gaseous InCl3(NMe3), name: trichloro(trimethylamine)indium by binary-encounter-Bethe (BEB) theory on G0W0 levels//ωB97X-D3(BJ) (remark: not checked against measurements) -> σ_ion (total, electron impact, 12 eV) 0.523 Å², σ_ion (total, electron impact, 15 eV) 3.42 Å², σ_ion (total, electron impact, 20 eV) 9.02 Å², σ_ion (total, electron impact, 30 eV) 17.0 Å², σ_ion (total, electron impact, 50 eV) 23.6 Å², σ_ion (total, electron impact, 70 eV) 24.9 Å²
gaseous CF2BrCF2Br, name: 1,2-dibromotetrafluoroethane by binary-encounter-Bethe (BEB) theory on G0W0 levels//ωB97X-D3(BJ) (remark: not checked against measurements) -> σ_ion (total, electron impact, 12 eV) 0.108 Å², σ_ion (total, electron impact, 15 eV) 1.53 Å², σ_ion (total, electron impact, 20 eV) 4.23 Å², σ_ion (total, electron impact, 30 eV) 8.89 Å², σ_ion (total, electron impact, 50 eV) 13.3 Å², σ_ion (total, electron impact, 70 eV) 14.7 Å²
gaseous AsFBr2, name: dibromofluoroarsine by binary-encounter-Bethe (BEB) theory on G0W0 levels//ωB97X-D3(BJ) (remark: not checked against measurements) -> σ_ion (total, electron impact, 12 eV) 0.486 Å², σ_ion (total, electron impact, 15 eV) 2.36 Å², σ_ion (total, electron impact, 20 eV) 5.38 Å², σ_ion (total, electron impact, 30 eV) 9.34 Å², σ_ion (total, electron impact, 50 eV) 12.3 Å², σ_ion (total, electron impact, 70 eV) 12.7 Å²
gaseous NbCl5(thf), name: pentachloro(tetrahydrofuran)niobium by binary-encounter-Bethe (BEB) theory on G0W0 levels//ωB97X-D3(BJ) (remark: not checked against measurements) -> σ_ion (total, electron impact, 12 eV) 0.847 Å², σ_ion (total, electron impact, 15 eV) 5.04 Å², σ_ion (total, electron impact, 20 eV) 13.1 Å², σ_ion (total, electron impact, 30 eV) 24.2 Å², σ_ion (total, electron impact, 50 eV) 32.9 Å², σ_ion (total, electron impact, 70 eV) 34.5 Å²
gaseous SnCl4(NMe3), name: tetrachloro(trimethylamine)tin by binary-encounter-Bethe (BEB) theory on G0W0 levels//ωB97X-D3(BJ) (remark: not checked against measurements) -> σ_ion (total, electron impact, 12 eV) 0.469 Å², σ_ion (total, electron impact, 15 eV) 3.84 Å², σ_ion (total, electron impact, 20 eV) 10.5 Å², σ_ion (total, electron impact, 30 eV) 19.9 Å², σ_ion (total, electron impact, 50 eV) 27.2 Å², σ_ion (total, electron impact, 70 eV) 28.4 Å²
gaseous ScCl3(py), name: trichloro(pyridine)scandium by binary-encounter-Bethe (BEB) theory on Hartree-Fock orbitals with an ωB97M-V threshold (remark: not checked against measurements) -> σ_ion (total, electron impact, 12 eV) 0.334 Å², σ_ion (total, electron impact, 15 eV) 3.22 Å², σ_ion (total, electron impact, 20 eV) 8.43 Å², σ_ion (total, electron impact, 30 eV) 15.8 Å², σ_ion (total, electron impact, 50 eV) 22.0 Å², σ_ion (total, electron impact, 70 eV) 23.3 Å²
gaseous (SiH2O)3, name: cyclotrisiloxane by binary-encounter-Bethe (BEB) theory on G0W0 levels//ωB97X-D3(BJ) (remark: not checked against measurements) -> σ_ion (total, electron impact, 12 eV) 0.0678 Å², σ_ion (total, electron impact, 15 eV) 1.20 Å², σ_ion (total, electron impact, 20 eV) 4.44 Å², σ_ion (total, electron impact, 30 eV) 9.43 Å², σ_ion (total, electron impact, 50 eV) 13.6 Å², σ_ion (total, electron impact, 70 eV) 14.6 Å²
gaseous NEt2, name: diethylaminyl radical by binary-encounter-Bethe (BEB) theory on Hartree-Fock orbitals with an ωB97M-V threshold (remark: not checked against measurements) -> σ_ion (total, electron impact, 12 eV) 0.284 Å²